First-principles data

LiFe6SiGe3 in R3m, no. 160 by PW91 (remark: doubtful: it includes the strain energy of another functional's geometry) -> LiFe6Ge4–LiFe6Si4 mixing energy (R-3m endmembers as reference) -0.661 meV atom⁻¹
MnVO4 in Cmmm, no. 65 by DFT-PBE -> unit-cell edge length a 6.352 Å, lattice constant b 6.437 Å, c-axis lattice parameter 2.864 Å, ρ_calc 4.817 g/cm3, mean NN distance 1.908 Å, minimum nearest-neighbour distance 1.905 Å
HfPdAl in F-43m, no. 216, (110) face, 10.9 Å film by DFT-PBEsol -> DOS within ~0.2 eV of EF 1.201 states/eV per atom
TiSe2, sheet by DFT-HSE06 -> VBM depth below vacuum 6.78 eV